DFT results

We ran GGA-PBEsol on an Al-for-Ni substitution in Cu3Au-type MnNi₃ (8.33% Al) (remark: doubtful) and found that its density of states within about 0.4 eV of the Fermi level is 0.760 states/eV per atom and its spin polarisation near the Fermi level is 24.60 %.